## tetragonal Al1 Cu1 Hg2 Te4 (No. 82), temperature: 300
DFT-r2SCAN results
lattice thermal conductivity in its best direction at 300 K by the Boltzmann equation in r2SCAN: 1.20 W/(m K)
mean lattice thermal conductivity with one isotope of each element at 300 K by the Boltzmann equation in r2SCAN: 1.20 W/(m K)
share of the heat-carrying phonons' scattering that is by four-phonon collisions in r2SCAN at 300 K: 28 %
free path beyond which half of the heat is carried at 300 K by the Boltzmann equation in r2SCAN: 97.5 nm
lattice thermal conductivity along a at 300 K by the Boltzmann equation in r2SCAN: 1.20 W/(m K)
lattice thermal conductivity along b at 300 K by the Boltzmann equation in r2SCAN: 1.20 W/(m K)

## ScSbO4 (P21/c)
DFT-r2SCAN results
lattice thermal conductivity in its best direction at 300 K by the Boltzmann equation in r2SCAN: 24.51 W/(m K)

## tetragonal As1 Ga1 Ge2 Si4 (No. 121), temperature: 300
DFT-r2SCAN results
lattice thermal conductivity in its best direction at 300 K by the Boltzmann equation in r2SCAN: 93.25 W/(m K)
mean lattice thermal conductivity with one isotope of each element at 300 K by the Boltzmann equation in r2SCAN: 108.71 W/(m K)
share of the heat-carrying phonons' scattering that is by four-phonon collisions at 300 K by the Boltzmann equation in r2SCAN: 11.7 %
free path beyond which half of the heat is carried at 300 K by the Boltzmann equation in r2SCAN: 570.2 nm
lattice thermal conductivity along a at 300 K by the Boltzmann equation in r2SCAN: 93.25 W/(m K)
lattice thermal conductivity along b at 300 K by the Boltzmann equation in r2SCAN: 93.25 W/(m K)

## rhombohedral Cd1 In1 Sb1 Te1 (No. 160), temperature: 300
DFT-r2SCAN results
lattice thermal conductivity in its best direction at 300 K by the Boltzmann equation in r2SCAN: 6.07 W/(m K)
mean lattice thermal conductivity with one isotope of each element at 300 K by the Boltzmann equation in r2SCAN: 6.07 W/(m K)
share of the heat-carrying phonons' scattering that is by four-phonon collisions in r2SCAN at 300 K: 21 %
free path beyond which half of the heat is carried at 300 K by the Boltzmann equation in r2SCAN: 144.9 nm
lattice thermal conductivity along a at 300 K by the Boltzmann equation in r2SCAN: 6.07 W/(m K)
lattice thermal conductivity along b at 300 K by the Boltzmann equation in r2SCAN: 6.07 W/(m K)

## orthorhombic S3 Sb1 Sc1 (No. 62), temperature: 300
r2SCAN+rVV10 results
lattice thermal conductivity in its best direction at 300 K by the Boltzmann equation in r2SCAN: 7.77 W/(m K)
mean lattice thermal conductivity with one isotope of each element at 300 K by the Boltzmann equation in r2SCAN: 4.12 W/(m K)
share of the heat-carrying phonons' scattering that is by four-phonon collisions at 300 K by the Boltzmann equation in r2SCAN: 5.2 %
free path beyond which half of the heat is carried at 300 K by the Boltzmann equation in r2SCAN: 38.1 nm
lattice thermal conductivity along a at 300 K by the Boltzmann equation in r2SCAN: 2.93 W/(m K)
lattice thermal conductivity along b at 300 K by the Boltzmann equation in r2SCAN: 7.77 W/(m K)

## hexagonal YGaO3 (No. 185), temperature: 300
DFT-r2SCAN results
lattice thermal conductivity in its best direction at 300 K by the Boltzmann equation in r2SCAN: 14.47 W/(m K)
mean lattice thermal conductivity with one isotope of each element at 300 K by the Boltzmann equation in r2SCAN: 11.22 W/(m K)
share of the heat-carrying phonons' scattering that is by four-phonon collisions at 300 K by the Boltzmann equation in r2SCAN: 4.8 %
free path beyond which half of the heat is carried at 300 K by the Boltzmann equation in r2SCAN: 97.3 nm
lattice thermal conductivity along a at 300 K by the Boltzmann equation in r2SCAN: 9.43 W/(m K)
lattice thermal conductivity along b at 300 K by the Boltzmann equation in r2SCAN: 9.43 W/(m K)

## monoclinic Nd2 O5 Pd1 Pt1 (No. 6), temperature: 300
DFT-r2SCAN results
lattice thermal conductivity in its best direction at 300 K by the Boltzmann equation in r2SCAN: 8.25 W/(m K)
mean lattice thermal conductivity with one isotope of each element at 300 K by the Boltzmann equation in r2SCAN: 7.00 W/(m K)
share of the heat-carrying phonons' scattering that is by four-phonon collisions at 300 K by the Boltzmann equation in r2SCAN: 4.6 %
free path beyond which half of the heat is carried at 300 K by the Boltzmann equation in r2SCAN: 68.1 nm
lattice thermal conductivity along a at 300 K by the Boltzmann equation in r2SCAN: 6.01 W/(m K)
lattice thermal conductivity along b at 300 K by the Boltzmann equation in r2SCAN: 8.25 W/(m K)

## monoclinic Ir1 P2 (No. 14)
DFT-r2SCAN results
lattice thermal conductivity in its best direction at 300 K by the Boltzmann equation in r2SCAN: 56.25 W/(m K)
rise in the lattice thermal conductivity in r2SCAN at 300 K with one isotope of each element: 0.7 %